Formula	System	Functional	Remark	Result
Ga_Zn-doped Zn2SnO4 (P4122) at 12.5% site fraction, 3.1×10²¹ Ga/cm³	periodic array of neutral dopants, site beside 6 O, at the undoped r2SCAN lattice, site symmetry 2, no spin-orbit coupling	DFT (r2SCAN)	not checked against measurements; another form is close in energy, and other methods may prefer it	Fermi velocity relative to that of the undoped band, corrected for supercell zone folding 0.99; unfolded spectral weight at the Fermi wave vector kF 98 %; relative Ga weight in the band's Fermi-surface states 3.1 %; projected weight of the undoped band on the atom to be replaced, at the Fermi surface 1.9 %
GaP:Te (F-43m, N_Te = 7.7×10²⁰ cm⁻³, 3.12% of P sites)	periodic array of neutral dopants, at the undoped r2SCAN lattice, no spin-orbit coupling	LAK on r²SCAN geometries	not checked against measurements	Fermi velocity relative to that of the undoped band, corrected for supercell zone folding 1; unfolded spectral weight at the Fermi wave vector kF 92 %; relative Te weight in the band's Fermi-surface states 2.8 %; projected weight of the undoped band on the atom to be replaced, at the Fermi surface 1.2 %
c-SrTiO3:Ge (Pm-3m) with Ge_Ti on 6.25% of Ti sites, 1.0×10²¹ cm⁻³	periodic array of neutral dopants, at the undoped r2SCAN lattice, no spin-orbit coupling	TASK on r²SCAN geometries	not checked against measurements	ratio of doped to pristine conduction band velocity where EF would lie with one electron per dopant, corrected for the array's zone folding 1; Bloch spectral weight of the unfolded CB where EF would lie if each dopant donated one electron 75 %; relative Ge weight in conduction-band states at the one-electron-per-dopant filling level 0.0 %; CB weight on replaced host atom (undoped, at EF for n = N_dopant) 6.0 %
Ta_Zn-doped MgZnO2 (Pmc21) at 6.25% site fraction, 1.3×10²¹ Ta/cm³	ordered alloy, periodic array of neutral dopants, at the undoped r2SCAN lattice, site symmetry m, no spin-orbit coupling	DFT (r2SCAN)	not checked against measurements; another form is close in energy, and other methods may prefer it; its carriers are neither clearly free nor bound	ratio of doped to pristine conduction band velocity where EF would lie with one electron per dopant, corrected for the array's zone folding 0.80; Bloch spectral weight of the unfolded CB where EF would lie if each dopant donated one electron 63 %; relative Ta weight in conduction-band states at the one-electron-per-dopant filling level 15 %; CB weight on replaced host atom (undoped, at EF for n = N_dopant) 1.9 %
CdSe:Al (wurtzite, P6₃mc) with Al replacing 2.78% of the Cd atoms (4.9×10²⁰ cm⁻³)	periodic array of neutral dopants, at the undoped r2SCAN+rVV10 lattice, no spin-orbit coupling	DFT (r2SCAN)	not checked against measurements	Fermi velocity relative to that of the undoped band, corrected for supercell zone folding 0.99; unfolded spectral weight at the Fermi wave vector kF 98 %; relative Al weight in the band's Fermi-surface states 1.3 %; projected weight of the undoped band on the atom to be replaced, at the Fermi surface 1.3 %
heavily lead-doped 3C-SiC (F-43m, doping concentration 3.0×10²¹ cm⁻³, 6.25% C-site substitution)	periodic array of neutral dopants, at the undoped r2SCAN lattice, no spin-orbit coupling	HSE06 on r²SCAN geometries	not checked against measurements; the doped cell is a semimetal	ratio of doped to pristine conduction band velocity where EF would lie with one electron per dopant, corrected for the array's zone folding 1.04; Bloch spectral weight of the unfolded CB where EF would lie if each dopant donated one electron 73 %; relative Pb weight in conduction-band states at the one-electron-per-dopant filling level 10 %; CB weight on replaced host atom (undoped, at EF for n = N_dopant) 1.5 %
cubic SrTiO3 (Pm-3m) with Si on 12.5% of the Ti sites (2.1×10²¹ cm⁻³)	periodic array of neutral dopants, at the undoped r2SCAN lattice, no spin-orbit coupling	LAK on r²SCAN geometries	not checked against measurements	ratio of doped to pristine conduction band velocity where EF would lie with one electron per dopant, corrected for the array's zone folding 0.93; Bloch spectral weight of the unfolded CB where EF would lie if each dopant donated one electron 89 %; relative Si weight in conduction-band states at the one-electron-per-dopant filling level 0.1 %; CB weight on replaced host atom (undoped, at EF for n = N_dopant) 12 %
In-site-doped In2O3 (Ia-3) with [Sc]/([Sc] + [In]) = 1.56% (4.8×10²⁰ cm⁻³)	periodic array of neutral dopants, site beside 6 O, at the undoped r2SCAN lattice, site symmetry 2, no spin-orbit coupling	TASK on r²SCAN geometries	not checked against measurements; another form is close in energy, and other methods may prefer it	ratio of doped to pristine conduction band velocity where EF would lie with one electron per dopant, corrected for the array's zone folding 0.99; Bloch spectral weight of the unfolded CB where EF would lie if each dopant donated one electron 99 %; relative Sc weight in conduction-band states at the one-electron-per-dopant filling level 0.2 %; CB weight on replaced host atom (undoped, at EF for n = N_dopant) 0.9 %